First-principles data

hybrid DFT (HSE06) run on 4H-SiC, (Ge_{Si} + V_{Si}) complex, both on k sites of Si, spin moment 2 μB in charge state -2 and 1 μB in charge state -3 (remark: the spin is unsure; the pair isn't bound at some charges; such energies were too low in their lab check) finished: photon energy of vertical emission on electron capture at charge -2, if radiative = 0.11 eV, vertical defect-to-conduction-band transition energy, initial charge -3 = 0.79 eV, vertical luminescence energy for valence-band hole capture, initial defect charge -3 = 2.35 eV, vertical optical ionization energy, hole to the valence band, initial charge state -2 = 3.03 eV
HISS run on wurtzite AlN (space group P63mc), O on N's site next to interstitial H, net spin 1 μB at charge +1 and 0 μB at charge 0 (remark: one charge is never the lowest (negative U); such values missed their lab check) finished: photon energy of vertical emission on electron capture at charge +1, if radiative = 2.98 eV, vertical defect-to-conduction-band transition energy, initial charge 0 = 6.17 eV, vertical luminescence energy for valence-band hole capture, initial defect charge 0 = 0.45 eV, vertical optical ionization energy, hole to the valence band, initial charge state +1 = 3.63 eV
DD-r2SCAN run on wurtzite GaN (space group P6₃mc), (Ca_{Ga} + P_{N}) complex, net spin moment: 1 μB for charge 0, 0 μB for charge -1 (remark: the pair isn't bound at some charges; such values missed their lab check) finished: photon energy of vertical emission on electron capture at charge 0, if radiative = 1.76 eV, vertical defect-to-conduction-band transition energy, initial charge -1 = 2.88 eV, vertical luminescence energy for valence-band hole capture, initial defect charge -1 = 0.81 eV, vertical optical ionization energy, hole to the valence band, initial charge state 0 = 1.93 eV